First-principles data

Compound	Case	Method	Shortest bond from adsorbate N to surface Mo [Å]	N-H bond length within the adsorbate [Å]	N-N bond length within the adsorbate [Å]
NH2NH adsorbed on Mo(321) precovered with 7.2 Cl per nm²	1.11 nm² cell	rev-vdW-DF2	2.14	1.03	1.45